Task: estimate the PBEsol ΔSCF on r2SCAN+rVV10 geometries result for an F atom (bonded to C, and to Ru of the surface; F-C 1.41 Å, F-surface Ru 2.41 Å) of intact adsorbed hexafluorobutadiene on bare Ru(0001) slab (surface concentration Γ = 0.99 nm⁻²) (remark: not checked against measurements).
Answer: core-level shift (CLS) of F 1s, after addition of the surface's pre-adsorption work function, with respect to F bonded to C and 1.35 Å from its heavy neighbour in the free C$_{4}$F$_{6}$ molecule -2.76 eV

Q: What does PBEsol ΔSCF on r2SCAN+rVV10 geometries give for an F atom (bonded to Si, and to Al of the surface; F-Si 1.89 Å, F-surface Al 1.76 Å) of intact adsorbed SiF4 on clean α-Al$_{2}$O$_{3}$(0001) (surface concentration Γ = 0.73 nm⁻²) (remark: not checked against measurements; partly dissociated, with a bond stretched by over 18%; a bond of the surface opens)?
A: The chemical shift ΔE$_{b}$ of the fluorine 1s binding energy relative to fluorine bonded to silicon in SiF$_{4}$ vapour is -2.43 eV.

Q: What does PBEsol ΔSCF on r2SCAN+rVV10 geometries give for an F atom (bonded to Mo; 4.3 Å above the adsorbate-free surface's top heavy atom; one of 2 alike) of intact adsorbed MoF6 on clean (010)-oriented NiSi surface (Pnma convention, b shorter than a and c) (surface concentration Γ = 0.89 nm⁻²) (remark: not checked against measurements; the thin slab distorts; the surface is metastable, as it has a lower form; partly dissociated, with a bond stretched by over 18%; at best metastable, as a reacted form is lower; a charge-transfer final state, so the main line may lie higher)?
A: The F 1s XPS chemical shift referenced to F bonded to Mo in the free MoF$_{6}$ molecule after addition of the adsorbate-free surface's work function is -4.26 eV.

Q: What does PBEsol ΔSCF on r2SCAN+rVV10 geometries give for an F atom (bonded to C, and to Hf of the surface) of intact adsorbed CF4 on OH-terminated m-HfO$_{2}$($\bar{1}$11) (terminal OH: 2.3 nm⁻², bridging OH: 2.3 nm⁻²) (surface concentration Γ = 0.76 nm⁻²) (remark: not checked against measurements)?
A: The chemical shift ΔE$_{b}$ of the fluorine 1s binding energy relative to fluorine bonded to carbon in CF$_{4}$ vapour is -1.07 eV.

Q: What does HSE06 ΔSCF on r2SCAN+rVV10 geometries give for an F atom (bonded to Si; one of 2 alike) of intact adsorbed SiF2 on (0001)-oriented β-Si$_{3}$N$_{4}$ with surface concentrations of 6.0 × 10¹⁴ NH$_{2}$/cm² and 6.0 × 10¹⁴ NH/cm² (surface concentration Γ = 0.67 nm⁻²) (remark: not checked against measurements; at best metastable, as a reacted form is lower)?
A: The chemical shift ΔE$_{b}$ of the fluorine 1s binding energy relative to fluorine bonded to silicon in SiF$_{2}$ vapour is -3.94 eV.

Task: estimate the PBEsol ΔSCF on r2SCAN+rVV10 geometries result for an F atom (in F4Mo; bonded to Mo, and to Mo of the surface) of reacted MoF6 (split into F4Mo (on Mo and O) and 2 × F (on Mo)) on (110) surface of molybdenum with a 2×1 superstructure of oxygen in threefold hollows at half-monolayer coverage (surface concentration Γ = 0.89 nm⁻²) (remark: not checked against measurements; other products may be lower).
Answer: F 1s XPS chemical shift referenced to F bonded to Mo in the free MoF$_{6}$ molecule after addition of the adsorbate-free surface's work function -3.72 eV

Q: What does HSE06 ΔSCF on r2SCAN+rVV10 geometries give for an F atom (bonded to Si of the surface) of reacted ClF3 (split into ClF (with no bond to the surface), CH3F (with CH3 from the slab, with no bond to the surface) and F (on Si)) on CH$_{3}$-functionalized a-SiO$_{2}$ with 4.1 Si-CH$_{3}$ sites per nm² (surface concentration Γ = 0.69 nm⁻²) (remark: not checked against measurements; one small patch, and a learned potential made the glass; other products may be lower)?
A: The F 1s binding energy shift relative to the average over inequivalent F atoms bonded to Cl in gas-phase ClF$_{3}$ is -0.89 eV.

Task: estimate the r2SCAN ΔSCF result for C$_{O}$-F$_{O}$ in bixbyite diindium trioxide (charge -1, atom: F with 4 In at 2.20 to 2.66 Å and 2 O at 2.62 to 2.73 Å, part of the defect) (remark: such values missed their lab check, which had only other elements).
Answer: ΔE$_{B}$(F 1s) relative to F_O (q = +1) -1.23 eV, F 1s initial-state CLS vs. F_O (q = +1) -1.19 eV and final-state component of the F 1s CLS (vs. F_O with q = +1) -0.04 eV

Task: estimate the HSE06 ΔSCF on r2SCAN geometries result for F$_{N}$-Mg$_{Ga}$ in gallium mononitride (charge +1, atom: F with 1 Mg at 2.05 Å and 3 Ga at 2.19 to 2.28 Å, part of the defect) (remark: such values missed their lab check, which had only other elements).
Answer: ΔE$_{B}$(F 1s) relative to F_N (q = +2) -0.13 eV

Q: What does PBEsol ΔSCF on r2SCAN geometries give for Al on Zr's site next to F on O's site in HfZrO4 (Pc) (polar orthorhombic phase, Hf and Zr in alternate (001) planes, charge 0, on the O site with 2 Zr at 2.04 to 2.16 Å and 1 Hf at 2.13 Å, atom: F with 1 Al at 1.98 Å, 1 Hf at 2.39 Å, 1 Zr at 2.44 Å and 1 O at 2.54 Å, part of the defect) (remark: such values missed their lab check, which had only other elements)?
A: The ΔE$_{B}$(F 1s) relative to F_O (q = +1) is -0.73 eV.

Q: What does PBEsol ΔSCF on r2SCAN+rVV10 geometries give for an F atom (in F5W; bonded to W; 2.6 Å above the adsorbate-free surface's top heavy atom; one of 2 alike) of reacted WF6 (split into F5W (on O and Zr) and F (on Zr)) on bare monoclinic-phase ZrO$_{2}$ ($\bar{1}$11) substrate (surface concentration Γ = 0.75 nm⁻²) (remark: not checked against measurements; other products may be lower)?
A: The chemical shift ΔE$_{b}$ of the fluorine 1s binding energy relative to fluorine bonded to tungsten in WF$_{6}$ vapour is -3.59 eV.

Task: estimate the PBEsol ΔSCF on r2SCAN+rVV10 geometries result for an F atom (bonded to 3 W of the surface; one of 2 alike) of reacted NF3 (split into N (on W) and 3 × F (on W)) on bare W(110) slab (surface concentration Γ = 0.88 nm⁻²) (remark: not checked against measurements; other products may be lower).
Answer: F 1s XPS chemical shift referenced to F bonded to N in the free NF$_{3}$ molecule after addition of the adsorbate-free surface's work function -4.77 eV

Task: estimate the r2SCAN ΔSCF on r2SCAN+rVV10 geometries result for an F atom (bonded to Ti of the surface; one of 2 alike) of reacted SF6 (split into F4S (with no bond to the surface) and 2 × F (on Ti)) on TiN(111), with a full layer of O in the places of the next N, and H on one O in three (coverage 1.08 per nm²) (remark: not checked against measurements; an idealized termination; other products may be lower).
Answer: F 1s XPS chemical shift referenced to F bonded to S in the free SF$_{6}$ molecule after addition of the adsorbate-free surface's work function -6.65 eV, initial-state part of BE(F 1s) + Φ(adsorbate-free surface) − BE(1s of S-bonded F in SF$_{6}$ gas) -3.37 eV and F 1s final-state shift (screening part only) vs. S-bonded F in SF$_{6}$(g), after adding the adsorbate-free surface work function -3.28 eV

Q: What does r2SCAN ΔSCF on r2SCAN+rVV10 geometries give for an F atom (bonded to Ti of the surface; one of 2 alike) of reacted NF3 (split into N (on Si and Ti), F (on Si) and 2 × F (on Ti)) on clean C54-TiSi$_{2}$(001) (surface concentration Γ = 0.64 nm⁻²) (remark: not checked against measurements; the thin slab distorts; the surface is metastable, as it has a lower form; other products may be lower)?
A: The F 1s XPS chemical shift referenced to F bonded to N in the free NF$_{3}$ molecule after addition of the adsorbate-free surface's work function is -7.34 eV, the initial-state part of BE(F 1s) + Φ(adsorbate-free surface) − BE(1s of N-bonded F in NF$_{3}$ gas) is -3.80 eV and the F 1s final-state shift (screening part only) vs. N-bonded F in NF$_{3}$(g), after adding the adsorbate-free surface work function is -3.54 eV.

Task: estimate the r2SCAN ΔSCF on r2SCAN+rVV10 geometries result for an F atom (bonded to Si; one of 2 alike) of intact adsorbed SiF2 on Ir(111) surface with a 1/4 ML (2×2) oxygen overlayer in fcc hollow sites (surface concentration Γ = 0.98 nm⁻²) (remark: not checked against measurements; a bond of the surface opens).
Answer: F 1s XPS chemical shift referenced to F bonded to Si in the free SiF$_{2}$ molecule after addition of the adsorbate-free surface's work function -2.75 eV, initial-state part of BE(F 1s) + Φ(adsorbate-free surface) − BE(1s of Si-bonded F in SiF$_{2}$ gas) -0.59 eV and F 1s final-state shift (screening part only) vs. Si-bonded F in SiF$_{2}$(g), after adding the adsorbate-free surface work function -2.16 eV

Q: What does r2SCAN ΔSCF on r2SCAN+rVV10 geometries give for an F atom (in F3S; bonded to S; one of 3 alike) of reacted SF6 (split into F3S (on Ni) and 3 × F (on Al)) on clean (110)-oriented NiAl surface (surface concentration Γ = 1.08 nm⁻²) (remark: not checked against measurements; other products may be lower)?
A: The F 1s XPS chemical shift referenced to F bonded to S in the free SF$_{6}$ molecule after addition of the adsorbate-free surface's work function is -3.76 eV, the initial-state part of BE(F 1s) + Φ(adsorbate-free surface) − BE(1s of S-bonded F in SF$_{6}$ gas) is 0.23 eV and the F 1s final-state shift (screening part only) vs. S-bonded F in SF$_{6}$(g), after adding the adsorbate-free surface work function is -3.99 eV.

Q: What does r2SCAN ΔSCF on r2SCAN+rVV10 geometries give for an F atom (bonded to C; one of 6 alike) of intact adsorbed hexafluoroacetylacetone (enol) on p(2×2) asymmetric-dimer reconstruction of clean Si(100) (surface concentration Γ = 0.85 nm⁻²) (remark: not checked against measurements)?
A: The shift in fluorine 1s binding energy from that of fluorine bonded to carbon in Hhfac vapor at 1.34 Å from the neighboring heavy atom is -1.36 eV, the initial-state part of the F 1s shift (relative to F bonded to C in gaseous Hhfac, 1.34 Å from its heavy neighbour) is -0.23 eV and the final-state (screening) part of the F 1s shift (relative to F bonded to C in gaseous Hhfac, 1.34 Å from its heavy neighbour) is -1.13 eV.

Q: What does r2SCAN ΔSCF on r2SCAN+rVV10 geometries give for an F atom (bonded to I, and to Cu of the surface; F-I 2.13 Å, F-surface Cu 2.12 Å; one of 2 alike) of intact adsorbed IF5 on bare Cu(111) slab (surface concentration Γ = 1.14 nm⁻²) (remark: not checked against measurements; partly dissociated, with a bond stretched by over 18%)?
A: The core-level shift (CLS) of F 1s, after addition of the surface's pre-adsorption work function, with respect to F bonded to I and 1.89 Å from its heavy neighbour in the free IF$_{5}$ molecule is -4.72 eV, the initial-state part of the F 1s shift (relative to F bonded to I in gaseous IF5, 1.89 Å from its heavy neighbour, after adding the adsorbate-free surface's work function) is -1.59 eV and the final-state (screening) part of the F 1s shift (relative to F bonded to I in gaseous IF5, 1.89 Å from its heavy neighbour, after adding the adsorbate-free surface's work function) is -3.13 eV.